rev-vdW-DF2 gives an ordered monolayer of the sulfonic acid C18H38O3S (R-SO3H → RSO3* + ½ H2, R = octadecyl) on unfunctionalized TiN(100) (molecular coverage 3.74 nm⁻², 1 per periodic cell) (remark: this kind of calculation missed its lab check) a monolayer thickness (from the uncoated surface's top atom to the molecules', not counting H) of 17.1 Å.

rev-vdW-DF2 predicts that an ordered monolayer of the phosphonic acid C12H11O3P (R-PO(OH)2 → RPO3H* + H*, R = biphenyl-4-yl, H* on a surface anion) on bare GaN(10-10) (4.06 molecules per nm², 2 per cell) (remark: this kind of calculation missed its lab check; protons moved, so the layer isn't quite the equation's product) has a monolayer thickness (from the uncoated surface's top atom to the molecules', not counting H) of 10.6 Å.

rev-vdW-DF2 gives an ordered monolayer of the carboxylic acid C12H22O2 (R-COOH → RCOO* + ½ H2, R = undec-10-enyl) on unfunctionalized NiAl(110) (molecular coverage 3.46 nm⁻², 2 per periodic cell) (remark: this kind of calculation missed its lab check) a monolayer thickness (from the uncoated surface's top atom to the molecules', not counting H) of 11.4 Å.

rev-vdW-DF2 predicts that an ordered monolayer of the carboxylic acid C13H23F3O2 (R-COOH → RCOO* + ½ H2, R = 12,12,12-trifluorododecyl) on bare Al(111) (4.15 molecules per nm², 2 per cell) (remark: this kind of calculation missed its lab check) has a monolayer thickness (from the uncoated surface's top atom to the molecules', not counting H) of 15.3 Å.